Compound & Symmetry & System & Functional & Remark & Maximum zone-center phonon frequency (no LO-TO splitting) [cm^-1] \\
\hline
Ta3Ni4 & I4/mmm & - & PBEsol & without LO-TO splitting & 246 \\
HfZrB2 & P4/mmm & - & PBEsol & without LO-TO splitting & 556 \\
Zn4HgS2Te3 & Cm & - & MACE-MPA-0 (machine-learned potential) & without LO-TO splitting & 276 \\
TaRu2P2 & P-3m1 & - & PBEsol & without LO-TO splitting & 437 \\
GeC & P63/mmc & uniaxial strain ∥ [0001]: -3.6% & rev-vdW-DF2 & without LO-TO splitting & 843 \\
Mn6CN2 & P-31m & - & r²SCAN & doubtful; without LO-TO splitting & 577 \\
Ti2Al2WRu3 & P4mm & - & SevenNet-0 (machine-learned potential) & without LO-TO splitting & 388 \\
Lu9Al3SO2 & P-3m1 & - & PBEsol & without LO-TO splitting & 439 \\
NiAgAl3 & Cm & - & PET-OMat-S (machine-learned potential) & without LO-TO splitting & 352 \\
Pb3HgS4 & P4/mmm & - & LDA & without LO-TO splitting & 272 \\
Pt2ZnSi2 & C2/m & - & HSE06 & without LO-TO splitting & 451 \\
Sn3Si4C3 & R3m & - & PET-OMat-S (machine-learned potential) & without LO-TO splitting & 815 \\
HgSn2Se3 & I4/mmm & - & PBEsol & without LO-TO splitting & 126 \\
TaZr2C2 & P63/mmc & - & PET-OMat-S (machine-learned potential) & without LO-TO splitting & 613 \\
NbPbAs & P4/nmm & - & PBEsol & without LO-TO splitting & 247 \\
RhSi4O10 & P4/ncc & - & rVV10 & without LO-TO splitting & 1216 \\